1. interstitial oxygen in low-density amorphous InGaZnO₄ (4.75 g/cm³), mean across sites: HSE06 (relaxed in HSE06) (remark: a learned potential made the glass; not checked against measurements, and a related check on crystals missed) (0/-1) acceptor level below the conduction band 0.78 eV, (0/-2) transition level above the valence band 1.50 eV, (0/-1) acceptor level above the valence band 1.90 eV, (-1/-2) double acceptor level below the conduction band 1.45 eV, (-1/-2) double acceptor level above the valence band 1.22 eV